Simulation summary

At the r2SCAN+rVV10//rev-vdW-DF2 level, the reaction Ru(EtCp)2* + H* → Ru(EtCp)* + EtCpH* on Ru(10-15) (EtCpH: 1-ethylcyclopentadiene) (remark: the same calculation in rev-vdW-DF2 missed its lab check; the saddle is only one stage's, and another may be higher; DFT didn't follow the whole path) shows an E$_a$ relative to separately adsorbed reactants of 1.33 eV.
According to RPBE//rev-vdW-DF2, the reaction Mo((CH3)3CN)2(CH3)Cl* + H* → Mo((CH3)3CN)2Cl* + CH4* on Mo(110) (remark: a ligand is bound by another atom than usual; further bonds break past the saddle) has an E$_a$ relative to separately adsorbed reactants of 0.94 eV.